We ran PET-MAD-S 1.6 (machine-learned potential) on MgSiAsP (I212121) (superlattice with 1/1 periodicity) and found that its Hill shear modulus is 33.95 GPa, its VRH-averaged elastic modulus E is 86.97 GPa, its maximum zone-centre phonon frequency ω_max of the modelled cell is 450.6 cm-1, its Poisson's ratio from the Hill-averaged bulk and shear moduli is 0.281, its aggregate compressional wave velocity V_P is 6.130 km s⁻¹ and its S-wave velocity of the polycrystalline material is 3.384 km s⁻¹.

When ZnCdCa2Se2S2 (Pmm2) (superlattice with 1/1 periodicity) is calculated with HSE06 hybrid DFT, the computed E_gap is 2.67 eV.